According to DFT-PBEsol, a P dopant on a Ge site (next to 3 Ge and 1 Si) in SiGe in Imm2, orthorhombic (biaxially strained by -1% in the (001) plane ({10-10} in parent hexagonal indices), 1 out of 16 replaced) (remark: doubtful: it includes the strain energy of another functional's geometry) has a substitution energy of 0.21 eV. At the DFT (LDA) level, an Al dopant on a Sn site (site 2 of 2) in Sn2Si3Ge5 in Cm, monoclinic (1 out of 6) (remark: doubtful: it includes the strain energy of another functional's geometry) shows a substitution energy of -0.17 eV. According to DFT-r2SCAN, a C dopant on a N site (next to 2 Sc and 4 Y) in YSc3InN5 in I4mm, tetragonal (1 out of 25) (remark: doubtful: it includes the strain energy of another functional's geometry) has a substitution energy of 4.28 eV. According to MACE-MPA-0 (machine-learned potential), an Al dopant on a Sn site (4-fold site) in tritin tetranitride in I41/amd, tetragonal (1 out of 12) has a substitution energy of -2.11 eV. According to LAK, a substitutional Ga atom in germanium in P-3m1, trigonal (1 out of 36) (remark: doubtful: it includes the strain energy of another functional's geometry) has a substitution energy of 0.17 eV. At the PBE+D3(BJ) level, a Ga dopant on a Sn site in ZrSnSe4 in P-3m1, trigonal (1 out of 4) shows a substitution energy of 0.55 eV. According to PBEsol+D3, a P dopant on a Se site (next to 3 In) in InGaSe2 in R3m, rhombohedral (1 out of 14) (remark: doubtful: it includes the strain energy of another functional's geometry) has a substitution energy of 1.52 eV. At the DFT-r2SCAN level, a Co dopant on a Cr site in CuCr2Se4 in I41/amd, tetragonal (1 out of 8) (remark: doubtful: it includes the strain energy of another functional's geometry) shows a substitution energy of 1.47 eV. According to DFT-PBE, a La dopant on a Ba site in BaPtSi3 in I4mm, tetragonal (1 out of 5) (remark: doubtful: it includes the strain energy of another functional's geometry) has a substitution energy of -0.85 eV. According to DFT-r2SCAN, a F dopant on an O site in beta-TaNO (1 out of 8) has a substitution energy of 0.71 eV. According to r2SCAN+rVV10, a Pb dopant on an Al site (6-fold site) in aluminium oxide in R3m, rhombohedral (1 out of 14) (remark: doubtful: it includes the strain energy of another functional's geometry) has a substitution energy of 6.68 eV. At the DFT-r2SCAN level, a Ca dopant on a K site in alpha-potassium hydrogen fluoride (1 out of 8) shows a substitution energy of 1.18 eV.